Computed values

crystal  space group  case  theory  remark  surface formation energy [J m⁻²]
GaO3Si  C2/c  (11-1) surface plane  DFT-r2SCAN  -  0.78
KSr8  I4/mmm  (110) surface plane  DFT-r2SCAN  -  0.30
InSbTe2  R3m  (01-18) surface plane  DFT-r2SCAN  -  0.18
AsHfSi  P4/nmm  (001) surface plane  DFT-r2SCAN  -  0.82
NaTaO3  R-3c  (01-15) surface  DFT-r2SCAN  -  1.24
MgSnAsP  Cc  (22-3) surface  r²SCAN+rVV10  -  0.86
Gd5O12Y3  I212121  (101) surface plane  DFT-r2SCAN  -  1.28
AsGaSZn  R3m  (11-20) surface plane  DFT-r2SCAN  -  0.59
MgAs2O4  P42/mbc  (201) surface  DFT-r2SCAN  -  0.50
GaSn2Ta5  I4/mcm  (001) surface plane  DFT-r2SCAN  -  1.95
AlFe3Si2  P6/mmm  (21-32) surface plane  DFT-r2SCAN  -  2.16
Al2S5Zn2  P21  (10-1) surface plane  DFT-r2SCAN  -  0.34
SbTe5  P2/m  (10-2) surface plane  r²SCAN+rVV10  perhaps lowered by a distortion  0.30
CaGaSn  P63/mmc  (10-13) surface plane  DFT-r2SCAN  perhaps lowered by a distortion  0.79
Ca4O10Zr3  Pbca  (001) surface plane  DFT-r2SCAN  -  0.97
AuIrTi6  Pm-3  (100) surface plane  DFT-r2SCAN  -  2.16